First-principles data

| Compound | Symmetry | System | Functional | Remark | Result |
|---|---|---|---|---|---|
| CsHf2Br9 | P2/c | S substituting for Br (site 2 of 5), 1 in 36 | SOGGA | doubtful | calculated width of the largest electronic gap close to E$_F$ 2.088 eV |
| MnPd2Ga | I4/mmm | - | r2SCAN | - | unit-cell parameter a 4.032 angstrom; lattice constant c 7.155 angstrom |
| Sn2PtS5Se | Cm | sheet, 2 layers | revTPSS | - | calculated direct band gap 1.515 eV |
| Ir1 Rh1 Ti4(101) | P4/mmm, tetragonal | 8.7 Å thick film | HSEsol+SOC | - | N(E) within ~0.2 eV of E$_F$ 0.602 states/eV per atom |